Simulation summary

monoclinic AlIn2O9Y3 (space group Cc)
functional: DFT-r2SCAN
average distance between In and its 5 nearest neighbours: 2.126 Å
average distance between Al and its 5 nearest neighbours: 1.890 Å

Ba2InAsO6 (space group Fm-3m)
functional: DFT-PBEsol
lowest optical phonon frequency at Γ (imaginary shown as negative): 89.74 cm⁻¹

rhombohedral Ba2BiO6Os (space group R-3), under an applied pressure of 1.5 GPa
functional: DFT-PBEsol
remark: not the ground state
average volume per atom: 15.0 Å³/atom

Pt3Sn2Pb (space group R32)
functional: DFT-r2SCAN
average volume per atom: 20.9 Å³/atom